Calculated properties

compound & symmetry & theory & remark & result \\
\hline
Ta$_{11}$Li$_9$N$_{16}$ & R-3m & r2SCAN & - & bulk modulus B 197 GPa \\
cubic perovskite CrBaO$_3$ & Pm-3m & r2SCAN & - & mean atomic volume 12.0 A^3/atom \\
AuCuBaO$_4$ & C2/c & HSE06 & - & calculated bandgap 2.32 eV \\
Al$_5$MnEr$_6$O$_{18}$ & P-1 & r²SCAN0 & 4f levels left out & calculated bandgap 4.39 eV \\